According to Stillinger-Weber (force field), HgZnSTe (R3m, rhombohedral) has an elastic stiffness coefficient c44 of 21.03 GPa, a Poisson's ratio (Hill) of 0.348, a longitudinal sound velocity vl (polycrystalline) of 3.865 km s⁻¹, a transverse elastic wave velocity in the polycrystal of 1.866 km s⁻¹ and an elastic-constant Debye temperature TD of 209.9 K. At the r²SCAN level, BaSrZnGa (R3m, rhombohedral) shows an electronic density of states near the Fermi level (within about 0.2 eV) of 0.979 states/eV per atom, a Fermi-surface average of vF of 2.489 10⁵ m/s, a direction-averaged ωp of 2.642 eV, a Drude ħω_p (ab-plane component) of 3.099 eV, a ħω_p,c of 1.317 eV and a ρ × λ (directional average) of 24.15 10⁻¹⁶ Ω m².